Computed values

compound & space group & functional & result \\
\hline
Tl$_{2}$AgNpBr$_{8}$ & P2/m & r2SCAN+U & Tl 6s electron count per atom (filled states) 1.9; centre of gravity of the occupied Tl 6s states with respect to the Fermi energy -3.71 eV; Tl 6p electron count per atom (filled states) 0.9; Ag 4d electron count per atom (filled states) 9.7; centre of gravity of the occupied Ag 4d states with respect to the Fermi energy -2.90 eV; Np 6d electron count per atom (filled states) 2.2 \\
TlCuSnTe3 & P21/m & r2SCAN+rVV10 & Tl 6s electron count per atom (filled states) 1.9; centre of gravity of the occupied Tl 6s states with respect to the Fermi energy -5.14 eV; Tl 6p electron count per atom (filled states) 1.2; Cu 3d electron count per atom (filled states) 9.8; centre of gravity of the occupied Cu 3d states with respect to the Fermi energy -2.57 eV; Sn 5s electron count per atom (filled states) 1.5 \\
NH4SnBr3 & P21 & r2SCAN+rVV10 & N 2p electron count per atom (filled states) 4.2; N 2p-band center vs. VBM (occupied states) -9.23 eV; H 1s electron count per atom (filled states) 0.5; H 1s-band center vs. VBM (occupied states) -9.23 eV; Sn 5s electron count per atom (filled states) 2.0; Sn 5s-band center vs. VBM (occupied states) -5.17 eV \\
RbC$_{3}$O$_{3}$N$_{7}$ & Pca2$_{1}$ & r²SCAN & N 2p electron count per atom (filled states) 3.1; N 2p-band center vs. VBM (occupied states) -3.59 eV \\
Tl3InGa2I6 & C2/m & r2SCAN+rVV10 & Ga 4s electron count per atom (filled states) 2.0; Ga 4s-band center vs. VBM (occupied states) -3.90 eV; Ga 4p electron count per atom (filled states) 1.0; I 5p electron count per atom (filled states) 5.2; I 5p-band center vs. VBM (occupied states) -2.45 eV \\
C$_{12}$H$_{8}$Ag$_{2}$N$_{4}$ & C2/c & r2SCAN+rVV10 & H 1s electron count per atom (filled states) 0.7; H 1s-band center vs. VBM (occupied states) -7.01 eV \\
La$_{6}$As$_{4}$P & Cmcm & r2SCAN+rVV10 & La 5d electron count per atom (filled states) 2.0; La 4f electron count per atom (filled states) 0.1; centre of gravity of the occupied La 4f states with respect to the Fermi energy -2.06 eV; As 4s electron count per atom (filled states) 1.5; centre of gravity of the occupied As 4s states with respect to the Fermi energy -10.38 eV; As 4p electron count per atom (filled states) 3.7 \\
V$_{6}$O$_{7}$F$_{5}$ & P1 & r2SCAN+U & V 3d electron count per atom (filled states) 3.0; V 3d-band center vs. VBM (occupied states) -2.86 eV; O 2p electron count per atom (filled states) 4.9; O 2p-band center vs. VBM (occupied states) -4.44 eV; F 2p electron count per atom (filled states) 5.6; F 2p-band center vs. VBM (occupied states) -6.80 eV \\
LaNi$_{4}$Pt & Cmmm & r²SCAN & Pt 5d electron count per atom (filled states) 9.0; centre of gravity of the occupied Pt 5d states with respect to the Fermi energy -3.64 eV \\
HoZnIn & P6$_{3}$/mmc & r²SCAN & Ho 5d electron count per atom (filled states) 2.3; centre of gravity of the occupied Ho 5d states with respect to the Fermi energy -2.03 eV; Zn 3d electron count per atom (filled states) 9.9; centre of gravity of the occupied Zn 3d states with respect to the Fermi energy -7.44 eV; In 5s electron count per atom (filled states) 1.2; centre of gravity of the occupied In 5s states with respect to the Fermi energy -6.07 eV \\
Hg3Te2I2 & C2/c & r2SCAN+rVV10 & Hg 5d electron count per atom (filled states) 9.9; Hg 5d-band center vs. VBM (occupied states) -6.18 eV; Te 5s electron count per atom (filled states) 1.9; Te 5s-band center vs. VBM (occupied states) -10.72 eV; Te 5p electron count per atom (filled states) 4.5; Te 5p-band center vs. VBM (occupied states) -1.99 eV \\
CrNiGe & P-62m & r²SCAN & Cr 3d electron count per atom (filled states) 5.0; centre of gravity of the occupied Cr 3d states with respect to the Fermi energy -2.04 eV; Ni 3d electron count per atom (filled states) 8.9; centre of gravity of the occupied Ni 3d states with respect to the Fermi energy -2.24 eV; Ge 4s electron count per atom (filled states) 1.4; centre of gravity of the occupied Ge 4s states with respect to the Fermi energy -9.68 eV \\
LaTiO$_{3}$ (lanthanum titanium trioxide) & R$\bar{3}$c & r2SCAN+U & La 5d electron count per atom (filled states) 1.2; La 5d-band center vs. VBM (occupied states) -5.30 eV; La 4f electron count per atom (filled states) 0.2; La 4f-band center vs. VBM (occupied states) -4.19 eV; Ti 3d electron count per atom (filled states) 2.1; Ti 3d-band center vs. VBM (occupied states) -3.61 eV \\
Sr$_{3}$Rh$_{4}$Zn$_{4}$ & I$\bar{4}$3m & r²SCAN & Rh 4d electron count per atom (filled states) 8.8; centre of gravity of the occupied Rh 4d states with respect to the Fermi energy -1.83 eV; Zn 3d electron count per atom (filled states) 10; centre of gravity of the occupied Zn 3d states with respect to the Fermi energy -6.82 eV \\
Y$_{5}$As$_{2}$O$_{10}$Br & C2/m & r²SCAN & Y 4d electron count per atom (filled states) 1.2; Y 4d-band center vs. VBM (occupied states) -3.22 eV; As 4s electron count per atom (filled states) 1.3; As 4s-band center vs. VBM (occupied states) -7.04 eV; As 4p electron count per atom (filled states) 1.8; As 4p-band center vs. VBM (occupied states) -4.28 eV \\
(NH$_{4}$)$_{2}$Mo$_{4}$O$_{13}$ & P$\bar{1}$ & r2SCAN+rVV10 & N 2p electron count per atom (filled states) 4.2; N 2p-band center vs. VBM (occupied states) -6.51 eV; H 1s electron count per atom (filled states) 0.4; H 1s-band center vs. VBM (occupied states) -6.56 eV; Mo 4d electron count per atom (filled states) 3.4; Mo 4d-band center vs. VBM (occupied states) -3.61 eV \\
RhCuZnGa & F$\bar{4}$3m & r²SCAN & Ga 4s electron count per atom (filled states) 1.2; centre of gravity of the occupied Ga 4s states with respect to the Fermi energy -7.74 eV; Ga 4p electron count per atom (filled states) 2.7; centre of gravity of the occupied Ga 4p states with respect to the Fermi energy -4.18 eV \\
C$_{7}$H$_{6}$CuN$_{4}$ & Cmcm & r2SCAN+rVV10 & Cu 3d electron count per atom (filled states) 9.3; Cu 3d-band center vs. VBM (occupied states) -2.80 eV; C 2p electron count per atom (filled states) 2.8; C 2p-band center vs. VBM (occupied states) -5.11 eV; N 2p electron count per atom (filled states) 3.4; N 2p-band center vs. VBM (occupied states) -4.81 eV \\
Rb$_{3}$K$_{2}$CuAs$_{2}$ & R$\bar{3}$m & r2SCAN+rVV10 & Rb 4p electron count per atom (filled states) 6.0; Rb 4p-band center vs. VBM (occupied states) -12.60 eV; K 3p electron count per atom (filled states) 6.0; K 3p-band center vs. VBM (occupied states) -14.88 eV; Cu 3d electron count per atom (filled states) 9.8; Cu 3d-band center vs. VBM (occupied states) -1.99 eV \\
BaAu4Ga4 & P42/nmc & r²SCAN & Ba 5p electron count per atom (filled states) 6.0; centre of gravity of the occupied Ba 5p states with respect to the Fermi energy -13.81 eV; Au 5d electron count per atom (filled states) 9.6; centre of gravity of the occupied Au 5d states with respect to the Fermi energy -5.07 eV; Ga 4s electron count per atom (filled states) 1.4; centre of gravity of the occupied Ga 4s states with respect to the Fermi energy -6.31 eV \\
Sr$_{2}$NiSi$_{2}$ & C2/m & r²SCAN & Ni 3d electron count per atom (filled states) 8.9; centre of gravity of the occupied Ni 3d states with respect to the Fermi energy -1.95 eV; Si 3p electron count per atom (filled states) 3.5; centre of gravity of the occupied Si 3p states with respect to the Fermi energy -2.28 eV \\
Sr$_{2}$Ni$_{3}$CuSn$_{4}$ & P$\bar{4}$m2 & r²SCAN & Sn 5p electron count per atom (filled states) 3.2; centre of gravity of the occupied Sn 5p states with respect to the Fermi energy -2.72 eV \\
ZnN$_{4}$H$_{8}$Te & P2$_{1}$ & r2SCAN+rVV10 & Zn 3d electron count per atom (filled states) 10; Zn 3d-band center vs. VBM (occupied states) -5.92 eV; N 2p electron count per atom (filled states) 3.9; N 2p-band center vs. VBM (occupied states) -6.09 eV; H 1s electron count per atom (filled states) 0.5; H 1s-band center vs. VBM (occupied states) -7.42 eV \\
Tl$_{2}$Sc$_{2}$PaSe$_{6}$ & C2/m & r2SCAN+rVV10 & Tl 6s electron count per atom (filled states) 1.9; Tl 6s-band center vs. VBM (occupied states) -5.56 eV; Tl 6p electron count per atom (filled states) 0.9; Sc 3d electron count per atom (filled states) 1.6; Pa 6d electron count per atom (filled states) 2.5; Pa 5f electron count per atom (filled states) 1.8 \\